First-principles data

At the DFT (r2SCAN) level, NbAs2 in C2/m shows a net magnetic moment of 0.00 μB per atom.